CuAg$_{3}$Zn$_{2}$Si$_{2}$S$_{8}$ [P1], +1% axial strain in the [010] direction by B1WC => calculated energy band gap 2.41 eV
Ba$_{2}$TlSbO$_{6}$ [Fm-3m], -3% isotropic strain within the (001) plane by r2SCANh => calculated energy band gap 1.39 eV